Computed values

## LiAlP₂S₆ in C2/c
r²SCAN+rVV10 results
conduction-band effective mass along b: 0.39 m_0
electron effective mass along a direction 3° from [101̄]: 3.6 m_0
electron effective mass along a direction 27° from [101]: 4.0 m_0

## Ba2SrTeO6 in C2/m
DFT (r2SCAN) results
conduction-band effective mass along b: 0.48 m_0
m_e* (15° from c*): 0.50 m_0
electron effective mass at 15° from the a axis: 0.52 m_0

## CsLuSe₂ in P6₃/mmc
r²SCAN+rVV10 results
in-plane electron effective mass m*_ab: 0.42 m_0
c-axis electron effective mass: 0.52 m_0

## ZnScInS₃ in Cmcm
DFT (r2SCAN) results
electron effective mass along the a axis: 0.56 m_0
conduction-band effective mass along b: 1.5 m_0
c-axis electron effective mass: 3.4 m_0

## C₂₂H₄₀N₄ in P1̄
r²SCAN+rVV10 results
electron effective mass along the a axis: 3.9 m_0

## P₄ON₆ in Pnnm
DFT (r2SCAN) results
c-axis electron effective mass: 0.41 m_0
electron effective mass along the a axis: 0.80 m_0
conduction-band effective mass along b: 1.2 m_0

## LaPtSbO₆ in P312
DFT (r2SCAN) results
in-plane electron effective mass m*_ab: 2.6 m_0
c-axis electron effective mass: 8.3 m_0

## Ca₂LaGeS₄Cl₃ in Cmc2₁
DFT (r2SCAN) results
c-axis electron effective mass: 0.48 m_0
electron effective mass along the a axis: 1.2 m_0
conduction-band effective mass along b: 1.3 m_0

## beryllium fluoride (BeF₂) in P6₂22
DFT (r2SCAN) results
in-plane electron effective mass m*_ab: 0.68 m_0
c-axis electron effective mass: 0.67 m_0

## CsThBS₄ in P2₁/m
r²SCAN+rVV10 results
conduction-band effective mass along b: 1.1 m_0
electron effective mass at 20° from the a axis: 8.3 m_0
electron effective mass along a direction 2° from [101]: 17 m_0

## NiAl₂GeO₆ in R3
r²SCAN+U results
in-plane electron effective mass m*_ab: 12 m_0
c-axis electron effective mass: 19 m_0

## Mg₂PdO₄ in Imma
DFT (r2SCAN) results
conduction-band effective mass along b: 0.67 m_0
electron effective mass along the a axis: 0.88 m_0
c-axis electron effective mass: 1.1 m_0

## NaBi₂ScO₆ in R3
DFT (r2SCAN) results
in-plane electron effective mass m*_ab: 0.60 m_0
c-axis electron effective mass: 0.46 m_0

## Rb₂NbSe₃ in P1̄
r²SCAN+rVV10 results
electron effective mass along a direction 19° from [11̄1̄]: 1.3 m_0
electron effective mass at 21° from the b axis: 3.8 m_0
electron effective mass along a direction 18° from [11̄1]: 5.8 m_0

## LiCaGaN₂ in P2₁/c
DFT (r2SCAN) results
electron effective mass at 3° from the normal to the bc plane: 0.26 m_0
electron effective mass m_e* at 3° from c: 0.32 m_0
conduction-band effective mass along b: 0.34 m_0

## Li₂CdW₂O₈ in P1̄
DFT (r2SCAN) results
electron effective mass along a direction 8° from [11̄1]: 1.5 m_0
electron effective mass at 18° from the normal to the bc plane: 2.9 m_0
electron effective mass along a direction 9° from [011]: 4.7 m_0